Computed values

compound	symmetry	system	method	result
SrAgP	P63/mmc	-	AFQMC on cohesion (with the RPA's size correction)	cohesive energy from auxiliary-field quantum Monte Carlo 3.46 eV/atom; fraction of the cohesive energy due to electron correlation 49.6 %
Hg3In2S6	R3	-	r2SCAN+rVV10	volume per atom 25.7 Å³ per atom
rhombohedral Rb3Au3Sb2	R-3m, No. 166	-	hybrid DFT (HSE06)	calculated bandgap energy 1.54 eV
β-cuprous iodide	P6_3mc, No. 186	-	the RPA on a second structure type (on r2SCAN's orbitals)	relative energy of the rocksalt phase in the random-phase approximation 222 meV/atom
Ca2MnF6	P-3m1	(01-11) surface	DFT (r2SCAN)	surface energy σ 0.45 J/m2
Ca2(O2)F2	Cmce	-	hybrid DFT (HSE06)	calculated minimum vertical gap between the valence and conduction bands 5.72 eV
monoclinic La4Mg3Ni2	P2/m, No. 10	-	DFT (r2SCAN)	shear modulus 14 GPa; E 37 GPa
V2H	C2/m	-	DFT (r2SCAN)	first-step weight loss due to H2 release 0.98 %
(110) Heusler Fe2TiAl surface	-	-	DFT (r2SCAN)	surface energy σ 2.16 J/m2
orthorhombic BaTe2O6	Cmcm, No. 63	-	hybrid DFT (HSE06)	calculated bandgap energy 3.33 eV
skutterudite Co2Sn3Se3	-	-	DFT (r2SCAN)	formation energy from the elements -0.35 eV/atom
orthorhombic Ni3Cu2Ga	Cmmm, No. 65	-	DFT (r2SCAN)	formation energy from the elements -0.14 eV/atom